{"compound": "Pd8Tl", "space_group": "I4/mmm, no. 139", "method": "GGA-PBEsol", "mean atomic volume [Å3/atom]": 15}
{"compound": "Co3PtCu4", "space_group": "P2/m", "system": "-0.8% biaxial strain in the (001) plane", "method": "r²SCAN", "calculated band gap Eg [eV]": 0.0}
{"compound": "KTmO2", "space_group": "R-3m, no. 166", "method": "GGA-PBEsol", "E_f [eV per atom]": -2.6}
{"compound": "V3WCN2", "space_group": "Imm2, no. 44", "system": "biaxial ε∥ = -1.2%, (010) plane", "method": "r²SCAN", "lattice parameter a [angstrom]": 4.052, "b-axis lattice constant [angstrom]": 4.162, "c [angstrom]": 8.110, "ρ [g/cm3]": 9.147, "average nearest-neighbor distance [angstrom]": 2.010, "shortest N–X distance (X in the first shell) [angstrom]": 1.997}